Calculated properties

Compound	System	Theory	Remark	Log10 of the net rate per site in s⁻¹, ignoring competing reactions (150 °C)	Log10 of the net rate per site in s⁻¹, ignoring competing reactions (250 °C)	Log10 of the net rate per site in s⁻¹, ignoring competing reactions (350 °C)	Log10 of the net rate per site in s⁻¹, ignoring competing reactions (450 °C)
amorphous SiO2 with 4.1 Si-CH3 per nm²	reaction RuO4 → RuO4* (with its Ru=O added across a bond of the surface's Si, which opens), 1.45 nm² cell, gas at 10 Pa	transition-state theory on rev-vdW-DF2//r²SCAN+rVV10	this method missed its lab check on sticking probabilities; a lower, reacted state exists; may include the release of crowding strain; one patch of a glass that a learned potential made; the product can fall back, so it assumes a further step that takes 1 s; the slab may have a lower form; with estimated vibrations	-20.1	-18.6	-17.6	-16.9